Calculations on a bilayer of GaSe-type Ga2SSe (Se-Ga-Ga-S from the bottom) on ZrS2 in AbC AbbA stacking (site order bottom to top, uppercase = anion, coherently strained layers) with rev-vdW-DF2 (remark: not checked against measurements; sensitive to the choice of valence shells) yield a vertical separation between the closest atomic planes of neighboring layers of 3.035 Å. Calculations on a bilayer of MoSSe (S-Mo-Se from the bottom) on MoSSe (Se-Mo-S from the bottom) in AbA BcB stacking (under a vertical pressure of 1 GPa, sites lettered from the bottom, anions in capitals) with r2SCAN+rVV10 (remark: not checked against measurements) yield a vertical separation between the closest atomic planes of neighboring layers of 2.952 Å, a change in electrostatic potential from the bottom vacuum to the top vacuum of -81.7 mV, an interlayer shear mode of rigid layers of 22.2 1/cm, an ω_LBM (rigid layers) of 38.8 1/cm, a splitting between the two highest valence bands at K of 85 meV and an interlayer electrostatic potential difference (top minus bottom, averaged over each layer's atoms) of -80.0 mV. Calculations on a bilayer of GaSe-type Ga2SeTe (Te-Ga-Ga-Se from the bottom) on ZrSe2 in AbC AbbA stacking (site order bottom to top, uppercase = anion, coherently strained layers) with optB86b-vdW (remark: not checked against measurements; rough, as the gap is nearly or fully closed; sensitive to the choice of valence shells) yield a vertical separation between the closest atomic planes of neighboring layers of 3.175 Å. Calculations on AbA Ba-stacked BP on WSSe, with the WSSe atomic planes S, W, Se from the bottom up (site order bottom to top, uppercase = anion, coherently strained layers) with rev-vdW-DF2 (remark: not checked against measurements; sensitive to the choice of valence shells) yield a vertical separation between the closest atomic planes of neighboring layers of 3.544 Å. Calculations on an antiparallel CdCl₂/SnSe₂ heterobilayer with AbC AcB stacking (CdCl₂ on top) (site order bottom to top, uppercase = anion, coherently strained layers) with DFT-LDA (remark: not checked against measurements) yield a vertical separation between the closest atomic planes of neighboring layers of 2.954 Å, a change in electrostatic potential from the bottom vacuum to the top vacuum of 106.1 mV, an interlayer shear mode of rigid layers of 15.4 1/cm and an ω_LBM (rigid layers) of 29.6 1/cm. Calculations on α-In₂Se₃-structured bilayer In₂S₃ with cation coordination 4-6-6-4 and site sequence AbBcA BaCcB from bottom to top (+2% equibiaxial strain, bottom-up stacking notation, uppercase anions) with r2SCAN+rVV10 (remark: not checked against measurements) yield a vertical separation between the closest atomic planes of neighboring layers of 2.936 Å, a change in electrostatic potential from the bottom vacuum to the top vacuum of -12.3 mV, an interlayer shear mode of rigid layers of 16.4 1/cm, an ω_LBM (rigid layers) of 26.4 1/cm, an interlayer electrostatic potential difference (top minus bottom, averaged over each layer's atoms) of -12.1 mV and an interlayer electron transfer (bottom to top) of -0.27 ×10¹² cm⁻². Calculations on a heterobilayer of parallel GaSe-type InS stacked on ZrSe₂ in the AbC AbbA configuration (site order bottom to top, uppercase = anion, coherently strained layers) with DFT-LDA (remark: not checked against measurements) yield a vertical separation between the closest atomic planes of neighboring layers of 2.777 Å, a change in electrostatic potential from the bottom vacuum to the top vacuum of -11.1 mV, an interlayer shear mode of rigid layers of 18.7 1/cm and an ω_LBM (rigid layers) of 32.2 1/cm. Calculations on an antiparallel bilayer of boron phosphide in Ab Ba stacking (stacking written from the bottom layer up, anion sites capitalized) with optB86b-vdW (remark: not checked against measurements) yield a vertical separation between the closest atomic planes of neighboring layers of 3.945 Å and an ω_LBM (rigid layers) of 63.7 1/cm.